Simulation summary

Sr4GaGe3 (Pmm2) / DFT-r2SCAN / resistivity ρ at 300 K 52.2 μΩ·cm